Simulation summary

Formula & Symmetry & Case & Method & Result \\
\hline
BiIn2GaSe6 & R3 & +5.4% shear strain between [11-20] and [0001] & PBE0@PBE & calculated VBM–CBM gap 1.70 eV \\
As2 O7 Zn2 & C2/m & - & DFT-PBE & lattice parameter a 6.813 Å; unit-cell parameter b 8.598 Å; lattice constant c 4.886 Å; D$_{calc}$ 4.720 g/cm³; nearest-neighbor distance averaged over all atoms 1.780 Å; β (conventional cell) 105.2 degrees \\